{"compound": "wurtzite GaN", "space_group": "P63mc", "system": "Mn_Ga-Sc_Ga, charge 0, spin 2, about Cs symmetry, nucleus: Ga with 4 N at 1.92 to 1.95 Å, 3.22 Å from the atom with the most spin, mean of 2 alike", "method": "PBEsol on HSE06 geometries", "remark": "the isotropic part lacks core polarization", "isotropic ⁶⁹Ga hyperfine coupling a [MHz]": 20.4, "axial ⁶⁹Ga hyperfine coupling b (A∥ = a + 2b) [MHz]": 1.13}